1. HfZrSSe3 (P-3m1): r²SCAN+D3(BJ) lattice constant a 3.742 Å, lattice parameter c 24.42 Å
2. YNpSb2 (P4/mmm, tetragonal), Nb substitutional on Np, substitution level 1/8: DFT (PBEsol) electronic DOS in a window of about ±0.4 eV centered on the Fermi energy 1.744 states/eV per atom, DOS spin polarization near EF 83.82 %, largest atomic spin magnetic moment 3.629 μ_B
3. Sc2LiGa2 (P4/mbm, tetragonal): DFT (PBEsol) volume per atom 18.7 Å³ per atom
4. bixbyite Y2O3, Nb substitutional on Y (site 1 of 2), substitution level 1/16: r²SCAN+D3(BJ) total spin moment per cell 2 μ_B, largest atomic spin magnetic moment 1.148 μ_B
5. 2Ha-TaSe2, La substitutional on Ta, substitution level 1/8: vdW-DF-C09 ΔE_sub 0.16 eV
6. Ti6Pb2O (P-3m1, trigonal), Bi substitutional on Pb, substitution level 1/6: r²SCAN+SOC electronic DOS in a window of about ±0.4 eV centered on the Fermi energy 0.935 states/eV per atom
7. AuAlS2 (C2/c, monoclinic): mTASK conduction-band effective mass 0.34 mₑ
8. La5Ag4Sn(110) slab (P4/mmm, tetragonal), 10.5 Å thick layer: HSE06 hybrid DFT electronic DOS in a window of about ±0.2 eV centered on the Fermi energy 0.818 states/eV per atom
9. MgLa3Ce3Sn (P-4m2, tetragonal): PET-OMat-S (machine-learned potential) (remark: doubtful: the cell and its end members may not have kept one structure) mixing energy relative to MgLa6Sn and MgCe6Sn in the P4/mmm structure 45.49 meV per atom
10. CaRhSb2(100) slab (P4/nmm, tetragonal), 10.8 Å thick layer: BLYP E_vac − EF 3.57 eV
11. SrCo2GeP (I4mm), Zn substituting for Ge, 1 in 5: HSE06 hybrid DFT ΔE_sub 0.69 eV
12. Ag5Al, slab cut parallel to the (10-10) plane, ~9 Å slab cut parallel to {11-20} of the hexagonal parent structure, with Cu occupying the outermost Ag sites: r2SCAN meta-GGA (remark: doubtful) electronic DOS in a window of about ±0.2 eV centered on the Fermi energy 0.332 states/eV per atom
13. Ca2Cu3ZnGa4 (P-4m2), neutral Ca-on-Ga antisite (site 2 of 3), 30-atom cell: r2SCAN meta-GGA average nearest-neighbor outward relaxation at the defect site 0.221 Å, maximum host-atom displacement Δr_max 0.263 Å
14. Co3GaAl2In (C2/m, monoclinic): DFT (PBEsol) volume per atom 13.8 Å³ per atom
15. MoNiP (Pnma): DFT (PBEsol) lowest zone-centre optic mode frequency (negative when imaginary) 133.3 1/cm
16. YRhPt (Imma, orthorhombic), neutral Y-on-Pt antisite defect, 36-atom cell, chemical potentials of the pure elements: rev-vdW-DF2 (remark: doubtful: it includes the strain energy of another functional's geometry) defect formation enthalpy ΔHf 1.84 eV